DFT results

[PET-OMAD-S (machine-learned potential)] W2Te3Se3 (space group P-1) (remark: doubtful: it includes the strain energy of another functional's geometry): energy of mixing from WTe3 and WSe3 in the Cmcm structure = 7.162 meV/atom
[PET-OMAD-S (machine-learned potential)] W2Te5Se (space group P1) (remark: doubtful: it includes the strain energy of another functional's geometry): energy of mixing from WTe3 and WSe3 in the Cmcm structure = 9.615 meV/atom